Simulation summary

Q: What does HSE06 hybrid DFT give for zinc tetraphosphide (ZnP4) (space group P21/c, monoclinic)?
A: The computed band gap is 0.69 eV.

Q: What does r²SCAN+U give for Cu3Co9O16 (space group Cm, monoclinic)?
A: The computed band gap is 1.17 eV.

Task: estimate the r2SCAN meta-GGA result for Fe3Pd3Pt2 (space group C222, orthorhombic).
Answer: computed band gap 0.00 eV

Task: estimate the r2SCAN meta-GGA result for Mo3N4 (space group P21/c, monoclinic).
Answer: computed band gap 0.00 eV